[transition-state theory on rev-vdW-DF2//r2SCAN+rVV10] Si(110) surface with its remaining dangling bonds terminated by H, reaction SiHCl3(g) → SiHCl2* + Cl* (dissociative adsorption) at two bonded surface atoms (bare Ge and bare Ge), surface supercell of 1.25 nm² (remark: r2SCAN+rVV10 missed its lab check on barriers): log10 of the rate of crossing the barrier in s⁻¹ (from the gas at 1 Torr, per free site, 400 °C) = -0.6, log10 of the rate of crossing the barrier in s⁻¹ (from the gas at 1 Torr, per free site, 600 °C) = -0.2, log10 of the rate of crossing the barrier in s⁻¹ (from the gas at 1 Torr, per free site, 800 °C) = 0.1, log10 of the rate of crossing the barrier in s⁻¹ (from the gas at 1 Torr, per free site, 1000 °C) = 0.3, log10 of the rate constant of crossing the barrier in s⁻¹ (from the adsorbed state, 400 °C) = 8.2, log10 of the rate constant of crossing the barrier in s⁻¹ (from the adsorbed state, 600 °C) = 9.0
[transition-state theory on rev-vdW-DF2//r2SCAN+rVV10] (2×1) Si(100) with one chlorine atom chemisorbed on each atom of the surface dimers, etch step (*Ge)2(*SiCl)SiCl + HCl(g) → (*Ge)(*SiCl)SiCl2 + *GeH (HCl breaking the Si-Ge back bond; Ge in place of two of the site's Si neighbours), in-plane cell area of 1.18 nm² (remark: r2SCAN+rVV10 missed its lab check on barriers): log10 of the rate of crossing the barrier in s⁻¹ (from the gas at 1 Torr, per free site, 25 °C) = -20.0, log10 of the rate of crossing the barrier in s⁻¹ (from the gas at 1 Torr, per free site, 250 °C) = -10.2, log10 of the rate of crossing the barrier in s⁻¹ (from the gas at 1 Torr, per free site, 600 °C) = -4.9, log10 of the rate constant of crossing the barrier in s⁻¹ (from the adsorbed state, 25 °C) = -13.7
[transition-state theory on ωB97M-V//r2SCAN+rVV10] OH-covered a-SiO₂ with 4.1 OH nm⁻², reaction O-H* + SiH4 → O-SiH3* + H2 (first ligand exchange), surface supercell of 1.45 nm² (remark: r2SCAN+rVV10 missed its lab check on barriers; one patch of a glass that a learned potential made): log10 of the rate of crossing the barrier in s⁻¹ (from the gas at 1 Torr, per free site, 100 °C) = -16.3, log10 of the rate of crossing the barrier in s⁻¹ (from the gas at 1 Torr, per free site, 200 °C) = -12.4, log10 of the rate of crossing the barrier in s⁻¹ (from the gas at 1 Torr, per free site, 300 °C) = -9.9, log10 of the rate of crossing the barrier in s⁻¹ (from the gas at 1 Torr, per free site, 400 °C) = -8.1, log10 of the rate constant of crossing the barrier in s⁻¹ (from the adsorbed state, 100 °C) = -11.4, log10 of the rate constant of crossing the barrier in s⁻¹ (from the adsorbed state, 200 °C) = -6.7
[transition-state theory on ωB97M-V//r2SCAN+rVV10 with a CCSD(T) cluster correction] β-Si₃N₄(0001) with mixed NH₂ (6.0 per nm²) and NH (6.0 per nm²) termination, reaction N-BCl2* + NH3 → N-BCl(NH2)* + HCl (co-reactant's ligand exchange; following N-H* + BCl3 → N-BCl2* + HCl; the grafted B is bonded to one NH of the surface), surface supercell of 1.50 nm² (remark: r2SCAN+rVV10 missed its lab check on barriers; the products lie above the transition state): log10 of the rate of crossing the barrier in s⁻¹ (from the gas at 1 Torr, per free site, 200 °C) = 4.6, log10 of the rate of crossing the barrier in s⁻¹ (from the gas at 1 Torr, per free site, 300 °C) = 4.0, log10 of the rate of crossing the barrier in s⁻¹ (from the gas at 1 Torr, per free site, 400 °C) = 3.6, log10 of the rate constant of crossing the barrier in s⁻¹ (from the adsorbed state, 100 °C) = 7.3, log10 of the rate constant of crossing the barrier in s⁻¹ (from the adsorbed state, 200 °C) = 8.5, log10 of the rate constant of crossing the barrier in s⁻¹ (from the adsorbed state, 300 °C) = 9.3
[transition-state theory on HSE06-D3(BJ)//r2SCAN+rVV10] clean Si(001)-(2×1) with one top-layer C neighbour that is not bonded to the reaction site, at the nearest like site, reaction SiH4(g) → SiH3* + H* (dissociative adsorption) at the two atoms of one dimer (bare Si and bare Si), surface supercell of 2.36 nm² (remark: r2SCAN+rVV10 missed its lab check on barriers): log10 of the rate of crossing the barrier in s⁻¹ (from the gas at 1 Torr, per free site, 400 °C) = 4.2, log10 of the rate of crossing the barrier in s⁻¹ (from the gas at 1 Torr, per free site, 600 °C) = 4.0, log10 of the rate of crossing the barrier in s⁻¹ (from the gas at 1 Torr, per free site, 800 °C) = 3.8, log10 of the rate of crossing the barrier in s⁻¹ (from the gas at 1 Torr, per free site, 1000 °C) = 3.8, log10 of the rate constant of crossing the barrier in s⁻¹ (from the adsorbed state, 400 °C) = 10.5, log10 of the rate constant of crossing the barrier in s⁻¹ (from the adsorbed state, 600 °C) = 10.8
[transition-state theory on rev-vdW-DF2//r2SCAN+rVV10] Ge(001)-(2×1):H surface, apart from the reacting sites, reaction SiH3Cl(g) → SiH2Cl* + H* (dissociative adsorption) at the two atoms of one dimer (bare Ge and bare Ge), surface supercell of 2.56 nm² (remark: r2SCAN+rVV10 missed its lab check on barriers): log10 of the rate of crossing the barrier in s⁻¹ (from the gas at 1 Torr, per free site, 300 °C) = -0.3, log10 of the rate of crossing the barrier in s⁻¹ (from the gas at 1 Torr, per free site, 400 °C) = 0.0, log10 of the rate of crossing the barrier in s⁻¹ (from the gas at 1 Torr, per free site, 500 °C) = 0.3, log10 of the rate constant of crossing the barrier in s⁻¹ (from the adsorbed state, 300 °C) = 7.0, log10 of the rate constant of crossing the barrier in s⁻¹ (from the adsorbed state, 400 °C) = 7.7, log10 of the rate constant of crossing the barrier in s⁻¹ (from the adsorbed state, 500 °C) = 8.3
[transition-state theory on RPBE//r2SCAN+rVV10] clean GaN(0001)-2×2 with Ga adatoms, reaction GeH4(g) → GeH3* + H* (dissociative adsorption; GeH3 goes to the Ga rest atom and H to the Ga adatom) at an adatom and the nearest rest atom (bare Ga and bare Ga), 1.05 nm² cell (remark: r2SCAN+rVV10 missed its lab check on barriers): log10 of the rate of crossing the barrier in s⁻¹ (from the gas at 1 Torr, per free site, 700 °C) = -0.3, log10 of the rate of crossing the barrier in s⁻¹ (from the gas at 1 Torr, per free site, 900 °C) = 0.5, log10 of the rate of crossing the barrier in s⁻¹ (from the gas at 1 Torr, per free site, 1100 °C) = 1.0
[transition-state theory on RPBE//r2SCAN+rVV10] amorphous Al2O3 with 7.2 F per nm², ligand transfer F* + Hacac → acac* + HF, which hands acac to a top Al atom (originally bonded to 2 O and 2 F), 1.11 nm² cell (remark: r2SCAN+rVV10 missed its lab check on barriers; a higher saddle may lie on the way; one patch of a glass that a learned potential made; the barrier may be largely the molecule's release from another site; the surface is metastable, as it has a lower form): log10 of the rate of crossing the barrier in s⁻¹ (from the gas at 1 Torr, per free site, 350 °C) = -4.7, log10 of the rate constant of crossing the barrier in s⁻¹ (from the adsorbed state, 150 °C) = -2.7, log10 of the rate constant of crossing the barrier in s⁻¹ (from the adsorbed state, 250 °C) = 0.2, log10 of the rate constant of crossing the barrier in s⁻¹ (from the adsorbed state, 350 °C) = 2.2